Computed values

Ba2MgBiSb (space group Cmc2_1, No. 36); r2SCAN with spin–orbit coupling; valence spin splitting 0.00 meV; valence spin splitting coefficient α 0.13 eV Å; conduction spin splitting 0.00 meV; conduction spin splitting coefficient α 0.19 eV Å
HgSb2S4 (space group C2/m, No. 12); r2SCAN with spin–orbit coupling; valence spin splitting 0.00 meV; valence spin splitting coefficient α 0.00 eV Å; conduction spin splitting 0.00 meV; conduction spin splitting coefficient α 0.00 eV Å
FrLiSnF6 (space group P312, No. 149); r2SCAN with spin–orbit coupling; valence spin splitting 3 meV; conduction spin splitting 0.00 meV
CaAgF3 (space group Cmmm); r2SCAN with spin–orbit coupling; valence spin splitting 0.00 meV; valence spin splitting coefficient α 0.00 eV Å; conduction spin splitting 0.00 meV; conduction spin splitting coefficient α 0.00 eV Å
Cd4ZnTe5 (space group R3m, No. 160); r2SCAN with spin–orbit coupling; valence spin splitting 0.00 meV; conduction spin splitting 0.00 meV; conduction spin splitting coefficient α 0.13 eV Å
KTlH2Cl4 (space group I422); r2SCAN with spin–orbit coupling; valence spin splitting 0.00 meV; conduction spin splitting 420 meV; conduction spin splitting coefficient α 1.2 eV Å
sodium octahydrotriborate (space group Pmmn, No. 59); r2SCAN with spin–orbit coupling; valence spin splitting 0.00 meV; valence spin splitting coefficient α 0.00 eV Å; conduction spin splitting 0.00 meV; conduction spin splitting coefficient α 0.00 eV Å
CsLiLa2Se4 (space group Cmcm, No. 63); r2SCAN with spin–orbit coupling; valence spin splitting 0.00 meV; valence spin splitting coefficient α 0.00 eV Å; conduction spin splitting 0.00 meV; conduction spin splitting coefficient α 0.00 eV Å
C15H7N3S2 (space group P21/m); r2SCAN with spin–orbit coupling; valence spin splitting 0.00 meV; valence spin splitting coefficient α 0.00 eV Å; conduction spin splitting 0.00 meV; conduction spin splitting coefficient α 0.00 eV Å
Ba4ZnTiTa2O12 (space group I4_1/amd, No. 141); r2SCAN with spin–orbit coupling; valence spin splitting 0.00 meV; valence spin splitting coefficient α 0.00 eV Å; conduction spin splitting 0.00 meV; conduction spin splitting coefficient α 0.00 eV Å
NaAcI4 (space group C2/m, No. 12); r2SCAN with spin–orbit coupling; valence spin splitting 0.00 meV; valence spin splitting coefficient α 0.00 eV Å; conduction spin splitting 0.00 meV; conduction spin splitting coefficient α 0.00 eV Å
Ca2VN3 (space group C2/c, No. 15); r2SCAN with spin–orbit coupling; valence spin splitting 0.00 meV; valence spin splitting coefficient α 0.00 eV Å; conduction spin splitting 0.00 meV; conduction spin splitting coefficient α 0.00 eV Å
NaAgZn2Br6 (space group C2/c, No. 15); r2SCAN with spin–orbit coupling; valence spin splitting 0.00 meV; valence spin splitting coefficient α 0.00 eV Å; conduction spin splitting 0.00 meV; conduction spin splitting coefficient α 0.00 eV Å
Cs3Na2NpS6 (space group C2/m, No. 12); r2SCAN with spin–orbit coupling; valence spin splitting 0.00 meV; valence spin splitting coefficient α 0.00 eV Å; conduction spin splitting 0.00 meV; conduction spin splitting coefficient α 0.00 eV Å
Na2Bi5AuO11 (space group P4/mbm); r2SCAN with spin–orbit coupling; valence spin splitting 0.00 meV; valence spin splitting coefficient α 0.00 eV Å; conduction spin splitting 0.00 meV; conduction spin splitting coefficient α 0.00 eV Å
SbNS (space group P2_1/c, No. 14); r2SCAN with spin–orbit coupling; valence spin splitting 0.00 meV; valence spin splitting coefficient α 0.00 eV Å; conduction spin splitting 0.00 meV; conduction spin splitting coefficient α 0.00 eV Å